When the acid dissociation [Y(C₆H₆O₇)(H₂O)₅]⁺ ⇌ [Y(C₆H₅O₇)(H₂O)₅] + H⁺ in water (ligand, in any protonation state: citrate) is calculated with LC-ωPBE-D3(BJ)/SMD//B3LYP-D4 with no outer waters and a literature proton hydration energy (remark: the same calculation in ωB97M-V/SMD missed its lab check; the method's mean absolute error on like measurements is 4.1 log units), the pK_a at 25 °C is 3.9. When Li substituting for Mg adjacent to Sc substituting for Mg in cubic MgO (Fm3̄m) (charge +1, spin 1/2, about Cs symmetry, nucleus: O with 5 Mg at 2.14 to 2.21 Å and 1 Li at 2.32 Å, with the most spin) is calculated with PBEsol on HSE06 geometries (remark: HSE06, which gave the structure, may spread the hole too far), the isotropic ¹⁷O hyperfine constant A_iso is -12.5 MHz, the A_dip(¹⁷O) (A∥ = A_iso + 2A_dip) is -47.6 MHz, the ¹⁷O NQCC is -5.78 MHz and the spin-up minus spin-down electron count in the atom's Voronoi cell is 0.323 electrons.